Computed values

cubic ZnNi2Sb in Fm-3m, cubic / OFR2 / formation energy -0.09 eV per atom
triclinic Ta3NbAs4O4 in P1, triclinic / r2SCAN / formation energy -1.41 eV per atom
monoclinic SnC2O4 in C2/c, monoclinic / r2SCAN+rVV10 / formation energy -1.28 eV per atom
trigonal Ba2OsO6 in P-3m1, trigonal / r2SCAN / formation energy -2.12 eV per atom
orthorhombic In2Al2As3Bi in Amm2, orthorhombic / r2SCAN+D3(BJ) / formation energy -0.31 eV per atom
rhombohedral ordered LaSb0.5As0.5 in R-3m, rhombohedral / HSE06 (remark: doubtful: it includes the strain energy of another functional's geometry) / formation energy -1.66 eV per atom
rhombohedral FrRuCl6 in R-3, rhombohedral / LDA (remark: not the ground state; doubtful: it includes the strain energy of another functional's geometry) / formation energy -1.03 eV per atom
tetragonal Cu2IrHg in P4/mmm, tetragonal / r2SCAN / formation energy 0.22 eV per atom
monoclinic Ti4CO in P2/m, monoclinic / WC / formation energy -1.36 eV per atom
orthorhombic YNiAl2 in Cmcm, orthorhombic / LDA / formation energy -0.69 eV per atom
monoclinic K2AuCuS2 in C2/m, monoclinic / SevenNet-l3i5 (machine-learned potential) / formation energy -0.77 eV per atom
orthorhombic VWAuPt in Pmmm, orthorhombic / PET-OMat-S (machine-learned potential) / formation energy -0.01 eV per atom
Hf6Sc2In in Immm / MACE-MPA-0 (machine-learned potential) / formation energy -0.03 eV per atom
tetragonal Mg5Zr3 in I4/mmm, tetragonal / HSE06 (remark: doubtful: it includes the strain energy of another functional's geometry) / formation energy 0.11 eV per atom
orthorhombic In4NP2As in Amm2, orthorhombic / PBEsol / formation energy -0.02 eV per atom
rhombohedral KTlI2 in R3m, rhombohedral / PBEsol / formation energy -1.16 eV per atom
rhombohedral CdZn4S2Se3 in R3m, rhombohedral / r2SCAN-L / formation energy -0.81 eV per atom
Na2HgGeSSe3 in Cm / TM (remark: doubtful: it includes the strain energy of another functional's geometry) / formation energy -0.62 eV per atom
rhombohedral Sn2BiSbS5 in R3m, rhombohedral / LAK (remark: doubtful: it includes the strain energy of another functional's geometry) / formation energy -0.32 eV per atom
W5Cu in P4/mmm / r2SCAN / formation energy 0.22 eV per atom
rhombohedral ordered GaP0.8Sb0.2 in R3m, rhombohedral / rev-vdW-DF2 (remark: doubtful: it includes the strain energy of another functional's geometry) / formation energy -0.30 eV per atom
monoclinic La2AlSbTe6 in Cm, monoclinic / rVV10 / formation energy -0.79 eV per atom
tetragonal Li3BiS4 in I-42m, tetragonal / PBEsol / formation energy -0.73 eV per atom
hexagonal Ti2ZrAl6 in P6/mmm, hexagonal / HSE06 (remark: doubtful: it includes the strain energy of another functional's geometry) / formation energy -0.36 eV per atom